DFT results

Compound; Space group; Case; Theory; Remark; Result
Ba2TaRuO6; Cmmm, #65; F substitutional on O (F_O) (next to 2 Ru), 1 in 18; GGA-PBEsol; doubtful: it relaxed to a cell whose proportions differ from the given one's by over 8%; substitutional energy -0.24 eV
Sr2IrGa2; C2/m; -; r²SCAN+SOC; -; electronic density of states near the Fermi level (within about 0.4 eV) 0.634 states/eV per atom
TaGaOCl4; C2, #5; two-dimensional crystal, 2 layers; HISS+SOC; -; "theoretical Eg (direct) 3.402 eV; hole effective mass mh* harmonically averaged over directions 0.671 m_e"
Hf3Co2Si2Ge; Cmc21; -; r²SCAN; -; volume 15.2 Å³/atom
Li2US3; C2/m, #12; neutral interstitial S (S_i), 36-atom cell, from the pure elements; r²SCAN; doubtful: it includes the strain energy of another functional's geometry; defect formation energy 1.19 eV
BaCaAg2SeTeF2; Imm2, #44; -; r²SCAN; -; electron band mass 0.30 m_e
CaMg3Nb2N6; P1; -; r²SCAN; -; "hole effective mass mh* harmonically averaged over directions 0.679 m_e; Voigt–Reuss–Hill shear modulus 63.87 GPa; Hill-averaged Young's modulus 166.8 GPa; mixing energy relative to Ca2NbN3 and Mg2NbN3 in the C2/c structure 37.63 meV per atom; Poisson's ratio (Voigt–Reuss–Hill average) 0.305; isotropic aggregate VP 7.498 km s⁻¹"
HgPF6Br; P1; sheet, 1 layer; PBEsol+D3; doubtful; hole effective mass mh* harmonically averaged over directions 1.393 m_e